Computed values

| Formula | System | Method | Remark | Minimum in-plane principal strain applied to the electrode to match the film (positive for tension) [%] | Maximum principal strain of the electrode matched to the film (tensile positive) [%] |
|---|---|---|---|---|---|
| wurtzite Ga0.67Sc0.33N(0001) thin film sandwiched between CoAl(110) electrodes under short-circuit conditions | 8 cation planes thick, ordered alloy with zigzag chains of the rarer cation, CsCl-type CoAl strained to fit the film, abrupt single-domain model | r²SCAN+rVV10 | not checked against measurements | -6.6 | 1.6 |
| a shorted capacitor of wurtzite ZnO (0001) between C-ended TiC(111) electrodes | 8 cation planes thick, rock-salt TiC strained to fit the film, abrupt single-domain model | r²SCAN+rVV10 | not checked against measurements | 5.7 | 5.7 |